Computed values

r²SCAN+U+rVV10 gives monoclinic Al₁₆Cu₁₆O₄₁Si₄ [Cm] an energy of formation of -2.43 eV per atom.
r²SCAN predicts that orthorhombic calcium metatantalate [Pbcn] has an energy of formation of -3.27 eV per atom.
r²SCAN predicts that orthorhombic ditantalum carbide [Cmce] has an energy of formation of -0.66 eV per atom. Measurements on Ta2C (hexagonal) find a formation enthalpy of -202.9 kJ/mol (298 K).
r²SCAN gives rhombohedral In₂N₃Ti₅ [R3̄m] an energy of formation of -1.36 eV per atom.